[Stillinger-Weber (force field)] HgZn2SeTe2 (space group P3m1, No. 156), -2.4% biaxial strain in the (0001) plane: softest optical mode frequency at q = 0 (negative if unstable) = 41.19 cm⁻¹
[r2SCAN meta-GGA] Ta6C5 (space group C2/m, No. 12): V/N = 12 Å³ per atom
[GGA-PBE] MgV4Ge11 (space group P4mm): enthalpy of formation = 0.2 eV atom⁻¹
[LDA (VWN)] CoPd (space group R-3m, No. 166), at 3 GPa: density of states within about 0.2 eV of the Fermi energy = 1.100 states/eV per atom, mean Fermi speed = 3.555 10⁵ m/s, spin polarization near the Fermi level = -73.20 %, largest atomic spin magnetic moment = 1.871 μB; vs observed: CoPd (phase not stated) at ambient pressure: ordered moment = 2 μB (for Co, neutron diffraction)
[PET-OMAD-S+D3(BJ) (machine-learned potential)] corundum-type In2O3 (space group R-3c), +2.4% biaxial strain in the (0001) plane: strain energy Es = 13.16 meV atom⁻¹, average in-plane stress (σxx + σyy)/2 (tensile > 0) = 7.021 GPa
[GGA-PBE] D023 zirconium trialuminide, +3% biaxial strain in the (001) plane: density of states within about 0.2 eV of the Fermi energy = 0.309 states/eV per atom, strain energy Es = 22.70 meV atom⁻¹, average in-plane stress (σxx + σyy)/2 (tensile > 0) = 6.470 GPa
[MACE-MPA-0 (machine-learned potential)] CaZn3O4 (space group Pm, No. 6): softest optical mode frequency at q = 0 (negative if unstable) = 81.37 cm⁻¹
[GGA-PBEsol] tantalum disulphide, two-dimensional structure, +4% biaxial strain in its plane: workfunction = 6.1 eV